{"compound": "gaseous SiHFClI⁻", "system": "doublet, anion of: chlorofluoroiodosilane", "method": "ωB97X-D3(BJ)", "θ(Cl–Si–I) [degrees]": 159, "θ(F–Si–H) [degrees]": 105, "θ(F–Si–I) [degrees]": 95, "θ(H–Si–I) [degrees]": 95}
{"compound": "N4Si3", "space_group": "P63/m, No. 176", "system": "β-Si3N4 type, [10-10] tension, other stress components relaxed", "method": "r²SCAN", "transverse strain along [0001] at 15% tensile strain [%]": -0.9, "transverse strain along [0001] at 17.5% tensile strain [%]": -0.9, "transverse strain along [0001] at 20% tensile strain [%]": -0.9, "transverse strain along [0001] at 21.2% tensile strain [%]": -0.9, "transverse strain along [0001] at 21.6% tensile strain [%]": -0.9, "transverse strain along [0001] at 21.9% tensile strain [%]": -0.9}
{"compound": "amorphous InGaO_x (In/Ga = 1/5)", "system": "O atom (bonded to 1 In and 2 Ga at 1.88 to 2.13 Å) (the higher in coupling of 2 such), pristine, quenched model 2", "method": "HSE06 on r²SCAN geometries", "remark": "such values missed their lab check; a learned potential made the glass", "¹⁷O quadrupole coupling constant (C_Q) [MHz]": 6.57}
{"compound": "Yb-doped polar orthorhombic ZrO2 (Pca2₁) with Yb on 18.8% of cation sites and charge-compensating vacancies on 4.69% of O sites", "system": "no applied stress, one quasirandom Zr26Yb6O61 supercell, single-domain homogeneous reversal by way of the T phase (P4_2/nmc)", "method": "r²SCAN+rVV10", "remark": "not checked against measurements; the polar phase is strongly distorted; the reversed state isn't stable", "energy barrier to the tetragonal phase [meV per formula unit]": 2.6}